Compound, Space group, Theory, avg. Bader charge (Ba) [e], avg. Bader charge (Sn) [e]
Ba3Sn, P63/m, r2SCAN, 0.82, -2.25